compound & space group & system & method & remark & result & measured \\
\hline
HfCuNiAl & P6_3mc, no. 186 & - & MACE-MPA-0 (machine-learned potential) & - & volume 14.9 Å³ per atom & - \\
CoPt2Ni & P2/m, no. 10 & - & r2SCAN meta-GGA & - & computed band gap 0.00 eV & - \\
MnOsAl & P4/nmm, no. 129 & +1% uniaxial deformation along [100] & r2SCAN meta-GGA & - & lowest optical phonon at the zone centre (negative if imaginary) 129.9 cm⁻¹ & - \\
Pb3Zn2S5 & C2/m, no. 12 & - & PBE0 & - & computed smallest direct gap 1.608 eV & - \\
K5H4F & Immm, no. 71 & - & DFT-LDA & - & mean electron mass 0.61 electron masses & - \\
VCu & P4/mmm, no. 123 & - & HSE06 hybrid DFT & doubtful & density of states within about 0.2 eV of the Fermi level 0.716 states/eV per atom & - \\
Be2AsN3 & Cmc2_1, no. 36 & - & DFT-LDA & - & hole mass (harmonic mean over directions) 0.823 m_e & - \\
Ru3WO8 & Immm, no. 71 & - & GGA-PBEsol & - & elastic Debye temperature 515.5 K & - \\
Ge3Si3C2 & Pmm2 & - & r2SCAN meta-GGA & - & lowest optical phonon at the zone centre (negative if imaginary) 96.59 cm⁻¹ & - \\
CuTlTe2 & I-42d & -1% biaxial strain in the (001) plane & GGA-PBEsol & - & computed band gap 0.00 eV & unstrained CuTlTe2 (phase not stated): band gap = 0.9 eV \\
LaPtAlSi2 & I4mm & - & r2SCAN meta-GGA & - & resistivity from phonons at 300 K (in the basal plane) 25.27 μΩ cm; resistivity from phonons at 300 K (along c) 41.35 μΩ cm; electron-phonon coupling constant λ 0.604; electrons' mean free path at 300 K 6.390 nm & - \\
CoPd5 & P-62m & +0.75% biaxial strain in the (10-10) plane & PET-OMat-S (machine-learned potential) & - & volume 14.9 Å³ per atom & - \\
zirconium(IV) sulfide & R-3m, no. 166 & - & PBE0 & - & computed smallest direct gap 3.109 eV & - \\
Hf3MoN & Pm-3m, no. 221 & - & SevenNet-0 (machine-learned potential) & - & volume 17.3 Å³ per atom & - \\
cobalt monoboride & Pnma, no. 62 & - & HISS & without LO-TO splitting & top optical phonon 743 cm⁻¹ & - \\
ScMnAsO & P4/nmm & +1% biaxial strain in the (001) plane & CHGNet 0.3.0 (machine-learned potential) & without LO-TO splitting & top optical phonon 472 cm⁻¹ & - \\
ordered Cs0.5Rb0.5K2TeH & I4/mmm, no. 139 & - & revTPSS & - & hole mass (harmonic mean over directions) 0.777 m_e & - \\
ordered InP0.5Sb0.5 & Cm, no. 8 & - & r2SCAN+D3(BJ) & - & energy of formation -0.25 eV per atom & - \\
NbIr3 & P6_3/mmc, no. 194 & lattice parameters set to WIr3 values & r2SCAN+rVV10 & - & computed band gap 0.00 eV & - \\
CdInGaTe4 & I-4, no. 82 & - & PET-OMat-S (machine-learned potential) & without LO-TO splitting & top optical phonon 197 cm⁻¹ & - \\
InAlTe3 & P2_1/m, no. 11 & - & GGA-PBEsol & - & mean electron mass 0.45 electron masses & - \\
Mg2CdS3 & Cc, no. 9 & - & r2SCAN+D3(BJ) & - & volume 23.2 Å³ per atom & - \\
stannite-type Cu2CdSiTe4 & - & ε_biax = +1.5% in the (001) plane, all other strains zero & GW (G0W0 from PBEsol) & - & computed smallest direct gap 0.784 eV & - \\
PbZn3TeSSe2 & Cm, no. 8 & - & r2SCAN meta-GGA & - & volume 25.8 Å³ per atom & - \\